Simulation summary

* Cs₃Rb₃Cl₂Br₄ in C2, monoclinic: r²SCAN max. Γ phonon freq. (computed cell) 117.2 1/cm, Cs₃ClBr₂–Rb₃ClBr₂ mixing energy (Immm endmembers as reference) 4.740 meV per atom
* ZnHfO3 in R-3: r2SCAN+D3(BJ)-ATM max. Γ phonon freq. (computed cell) 674.8 1/cm
* zinc-blende ScN in F4̄3m, cubic: r²SCAN max. Γ phonon freq. (computed cell) 611.4 1/cm
* Cs₂AcLaSe₄ (cesium actinium lanthanum selenide) in P2/m, monoclinic: HSE06 max. Γ phonon freq. (computed cell) 151.1 1/cm
* SrMg₂Sb₂ (strontium magnesium antimonide) in I4/mmm, tetragonal: GGA-PBEsol max. Γ phonon freq. (computed cell) 309.5 1/cm
* NaScCu2Cl6 in R-3: HSE06 max. Γ phonon freq. (computed cell) 302.1 1/cm
* Mo₂WN₆ (molybdenum tungsten nitride) in C222, orthorhombic: r²SCAN max. Γ phonon freq. (computed cell) 1166 1/cm, WN₂–MoN₂ mixing energy (P6422 endmembers as reference) 2.880 meV per atom
* HfS₂ (hafnium sulfide) in C2/m, monoclinic: r²SCAN max. Γ phonon freq. (computed cell) 407.8 1/cm